Computed values

formula	space group	case	functional	remark	result
AuGaTe2	P-3m1	-	optB88-vdW	-	computed bandgap energy 0.0 eV
PtVSi	P6_3/mmc	+0.75% biaxial strain in the (0001) plane	DFT-PBEsol	-	cell volume per atom 14 Å3/atom
CsBiRe2O8	P-3m1	-1.5% biaxial strain in the (0001) plane	DFT-PBEsol	-	electronic density of states near the Fermi level (within about 0.4 eV) 0.447 states/eV per atom; strain-induced change in total energy 1.553 meV/atom; direction-averaged in-plane stress σip (positive for tension) -0.744 GPa
Ba2SrRu3O9	P4/mmm	-	DFT-PBEsol	-	electronic density of states near the Fermi level (within about 0.4 eV) 0.638 states/eV per atom; spin polarization around the Fermi energy -0.06 %; highest spin moment of any atom 1.142 μB
VWO5	Pmn21	-1.2% biaxial strain in the (001) plane	LAK	-	highest spin moment of any atom 0.931 μB
MgCu2	Fd-3m	-	SevenNet-l3i5 (machine-learned potential)	-	lowest optical phonon frequency at Γ (imaginary shown as negative) 84.95 cm-1
B3 beryllium sulfide	-	-2% uniaxial strain along [001]	DFT-r2SCAN	-	mh* (harmonic average over directions) 0.458 m0; strain-induced change in total energy 2.312 meV/atom; tension-positive uniaxial stress -2.518 GPa
double perovskite Sr2NiOsO6	I4/m	-	PBE+U	-	lattice constant a 5.587 Å; unit cell dimension c 8.046 Å
KLaSn2O6	P4/mmm	-	SevenNet-l3i5 (machine-learned potential)	-	lowest optical phonon frequency at Γ (imaginary shown as negative) 38.63 cm-1
ScIn3O6	R3	+1.6% biaxial strain in the (0001) plane, other dimensions held	DFT-PBE	-	computed bandgap energy 1.9 eV
wurtzite SiGe	P6_3mc	-	DFT-r2SCAN	-	cell volume per atom 21 Å3/atom
TiBiFe2O6	R3	-2.25% uniaxial strain along [0001]	DFT-r2SCAN	not the ground state	net spin moment 0.9 Bohr magnetons per atom
InGaAlN3	Cm	-	HSE06@PBE	-	computed smallest valence-to-conduction band gap at the same k-point 2.250 eV
CdHgBr2I2	P-4m2	-	PET-OMAD-S+D3(BJ) (machine-learned potential)	-	bulk modulus B0 20 GPa
Al2B3N4P	Imm2	+3.38% shear strain between [001] and [100]	DFT-PBE	doubtful	mh* (harmonic average over directions) 0.420 m0
Si2CO6	C2	-1.2% uniaxial strain along [010]	DFT (LDA)	-	longest center-to-vertex distance in the Si coordination polyhedron 1.638 Å; avg. transverse strain εT 0.311 %